Simulation summary

When a Ge-for-Sn substitution in rutile SnO₂ [P4₂/mnm] (using elemental reference phases for the atomic chemical potentials) is calculated with rev-vdW-DF2 with HSE06 band edges (remark: not checked against measurements), the formation energy with the Fermi level at midgap is 0.35 eV and the thermodynamically stable charge state at EF = E_VBM + Eg/2 is 0.00 e.